crystal & space group & functional & remark & result \\
\hline
Hf2OsIn & P4/mmm & LDA & doubtful & electronic density of states near the Fermi level (within about 0.2 eV) 0.637 states/eV per atom; Fermi velocity averaged over the Fermi surface 3.121 10⁵ m/s \\
Ir₃MoZr₄ & I4/mmm & r²SCAN & - & electronic density of states near the Fermi level (within about 0.2 eV) 0.406 states/eV per atom \\